Simulation summary

Within RPBE ΔSCF on r2SCAN+rVV10 geometries, a surface Ru atom (bonded to H, 6 Al and 4 Ru; level with the adsorbate-free surface's top heavy atom) beside reacted HCOOH (split into CHO2 (on Al and Ru) and H (on Ru)) on bare, unpassivated (110) RuAl (surface concentration Γ = 1.00 nm⁻²) (remark: its lab check passed, but had no case like this; its calibration, in a metal, may not carry over; other products may be lower) is found to have a Ru 3d5/2 core-electron binding energy (CEBE) from E$_{F}$ on a scale anchored to one measured line of 278.63 eV.
A surface Ru atom (bonded to H and 9 Ru, and to Si of the adsorbate; 0.1 Å above the adsorbate-free surface's top heavy atom; one of 4 alike) beside reacted Si2H6 (split into H2Si2 (on Ru) and 4 × H (on Ru)) on Ru(0001) (clean surface) (surface concentration Γ = 0.99 nm⁻²) was studied in RPBE ΔSCF on r2SCAN+rVV10 geometries (remark: its lab check passed, but had no case like this; other products may be lower), where its Ru 3d5/2 core-electron binding energy (CEBE) from E$_{F}$ on a scale anchored to one measured line equals 279.64 eV and its binding energy offset of the ruthenium 3d5/2 photoemission peak from the substrate's own peak equals -0.36 eV.
A Ru atom (bonded to 6 C, and to 2 O and Mo of the surface) of intact adsorbed (benzene)(1,3-cyclohexadiene)ruthenium on p(2×1)-O/Mo(110) (0.5 ML, threefold hollow) (surface concentration Γ = 0.89 nm⁻²) was studied in r2SCAN ΔSCF on r2SCAN+rVV10 geometries (remark: its lab check passed, but had no case like this; partly dissociated, with a bond stretched by over 18%; its calibration, in a metal, may not carry over; at best metastable, as a reacted form is lower; less sure for a transition metal in a compound), where its Ru 3d5/2 core-electron binding energy (CEBE) from E$_{F}$ on a scale anchored to one measured line equals 279.83 eV.
A Ru atom (in O4Ru; bonded to 4 O, and to Si of the surface) of reacted RuO4 (split into Ru (on Si) and 4 × O (on Si)) on Cl-terminated Si(100)-(2×1) (one Cl per dimer atom) (surface concentration Γ = 0.85 nm⁻²) was studied in HSE06 ΔSCF on r2SCAN+rVV10 geometries (remark: its lab check passed, but had no case like this; its calibration, in a metal, may not carry over; other products may be lower; less sure, as electrons probably drifted into a level that the hole pulls down; less sure for a transition metal in a compound), where its E$_{B}$(Ru 3d5/2) (adsorbate-free surface E$_{vac}$ = 0, calibrated to one experimental line) equals 284.38 eV.